## glassy Si0.55Ta0.39Y0.06O2.17
r2SCAN results
remark: a learned potential made the glass
formation energy: -2.979 eV/atom

## amorphous Ge35Si20S45
r2SCAN+D3 results
remark: a learned potential made the glass
formation energy: -0.251 eV/atom

## amorphous Si86Ta14 oxide
r2SCAN results
remark: a learned potential made the glass
formation energy: -2.920 eV/atom

## glassy Ge0.24Sb0.23Te0.53
r2SCAN+D3 results
remark: a learned potential made the glass
formation energy: 0.025 eV/atom